First-principles data

compound, symmetry, theory, result
I8 In2 Mn1, "C2/m, No. 12", r2SCAN+U+rVV10, b-axis hole effective mass 0.65 m₀; hole effective mass m_h* at 30° to the [101] axis 9.2 m₀; hole effective mass m_h* at 9° to the [10−1] axis 21 m₀
C8H6CuN3, "P2_1/c, No. 14", r2SCAN+rVV10, m_h* (2° from a) 2.3 m₀; hole effective mass at 2° from the normal to the ab plane 40 m₀
Cl6 Cs1 Mg1 Ni1, "C2, No. 5", r2SCAN+U+rVV10, m_h* (9° from a) 7.0 m₀; hole effective mass at 9° from the normal to the ab plane 29 m₀
Dy1 K1 Se4 Si1, "P2_1, No. 4", r2SCAN+rVV10, b-axis hole effective mass 0.41 m₀; m_h* (14° from a) 4.9 m₀; hole effective mass at 14° from the normal to the ab plane 7.0 m₀
Cl1 S1 Sb1, "Pnma, No. 62", r2SCAN+rVV10, hole effective mass along the c axis 0.55 m₀; b-axis hole effective mass 0.94 m₀; effective mass of holes in the a direction 1.3 m₀
I1 Nd1 O1, "P4/nmm, No. 129", r2SCAN+rVV10, hole effective mass in the ab plane 0.76 m₀; hole effective mass along the c axis 1.6 m₀
Cl1 Cs4 F2 H1, "P2/m, No. 10", r2SCAN+rVV10, b-axis hole effective mass 5.3 m₀; effective mass of holes at 2° to the c-axis 14 m₀; effective mass of holes at 2° to the bc-plane normal 28 m₀
HfO(SO4), Pnma, r2SCAN, b-axis hole effective mass 0.61 m₀
Ba1 Br6 Na2 Pb1, "R3, No. 146", r2SCAN+rVV10, hole effective mass in the ab plane 3.2 m₀; hole effective mass along the c axis 3.3 m₀
Mg1 Se4 Y2, "I-42d, No. 122", r2SCAN, hole effective mass in the ab plane 0.96 m₀; hole effective mass along the c axis 0.52 m₀
Ba3 Cl2 O5 Re1, "Cmcm, No. 63", r2SCAN, hole effective mass along the c axis 12 m₀
Ba3 P2 Se8, "P2_1/c, No. 14", r2SCAN+rVV10, b-axis hole effective mass 0.40 m₀; hole effective mass along the c axis 1.1 m₀
Na3 S6 Sb1 Sc2, "C2/m, No. 12", r2SCAN, m_h* (2° from a) 0.83 m₀; b-axis hole effective mass 1.2 m₀; hole effective mass at 2° from the normal to the ab plane 6.5 m₀
La1 Rb1 S4 Si1, "Pnma, No. 62", r2SCAN+rVV10, b-axis hole effective mass 0.32 m₀; hole effective mass along the c axis 20 m₀
Se5 Tl4 U1, "I4/m, No. 87", r2SCAN+rVV10, hole effective mass in the ab plane 5.0 m₀; hole effective mass along the c axis 0.31 m₀
Br4 F2 Rb2 Tc1, "C2/m, No. 12", r2SCAN+rVV10, hole effective mass at 25° from the normal to the ab plane 2.6 m₀; b-axis hole effective mass 6.4 m₀; hole effective mass m_h* at 6° to the [10−1] axis 9.9 m₀